Simulation summary

compound	symmetry	system	method	remark	ΔE_sub [eV]
SnCu₃	P6₃/mmc, hexagonal	Pd replacing Cu, 1/18 substitution	SG4	doubtful: it includes the strain energy of another functional's geometry	-0.72
Al₂PdPtZr₂	P6̄m2, hexagonal	Cu replacing Pd, 1/6 substitution	PET-MAD-S 1.6 (machine-learned potential)	-	1.01
Ga₂S₂Te	I4₁md, tetragonal	Na replacing Ga, 1/16 substitution	HSE06	-	0.91
AuRh₃Y₄	P4/mmm, tetragonal	Lu replacing Y (13-fold site), 1/16 substitution	SevenNet-l3i5 (machine-learned potential)	-	-0.24
Cs4Cl3Br	Cmmm	Se substituting for Cl (site 2 of 2), 1 in 12	WC	doubtful: it includes the strain energy of another functional's geometry	3.67
AlPd₆Ta	P4/mmm, tetragonal	In replacing Pd (next to 4 Al and 8 Pd), 1/24 substitution	HSE06	doubtful: it includes the strain energy of another functional's geometry	1.12
RuTi₂	I4/mmm, tetragonal	Ta replacing Ti, 1/18 substitution	r²SCAN-L	doubtful: it includes the strain energy of another functional's geometry	0.07
anti-NiAs-type NbN	-	H replacing N, 1/18 substitution	r²SCAN+D3(BJ)+SOC	-	3.35